DFT results

- underdense amorphous InGaZnO4 of density 4.75 g/cm³, O atom (neighbours Ga at 1.79 Å (which has 4 O), Ga at 1.80 Å (3 O); 2.81 Å from the defect) at an O vacancy holding one H (charge -1; as H on metal; the missing O was bonded to 2 In, 1 Ga and 1 Zn; nearest metals Ga at 1.7 Å, Zn at 2.6 Å, In at 2.6 Å, In at 3.0 Å and Zn at 3.4 Å): HSE06 on r²SCAN geometries (remark: such values missed their lab check; a learned potential made the glass; it may ionize in a larger cell; metals trap two of the electrons, and in HSE06 such forms are almost never as stable as charge +1; includes a lasting rearrangement of the glass) electric quadrupole coupling constant C_Q of the O-17 nucleus -6.69 MHz, asymmetry parameter η of the electric field gradient tensor 0.61
- amorphous SiO2, reaction Si-O + HBr → Si-Br + H-O of one molecule with one Si-O bond, at one 1.62 Å bond picked for a low product, with the attacked Si bonded to 4 O, and the leaving O to 2 Si at an angle of 143° to the bond: PBE0-D3(BJ) on r²SCAN+rVV10 geometries (remark: a learned potential made the glass) calculated gamma-point energy gap of the simulation cell before exposure to the molecule 8.24 eV, calculated Γ-point band gap of the supercell in the pre-reaction complex 6.99 eV, calculated HOMO–LUMO gap of the transition-state cell at Γ 6.00 eV, calculated cell bandgap at the Γ point after the reaction 7.30 eV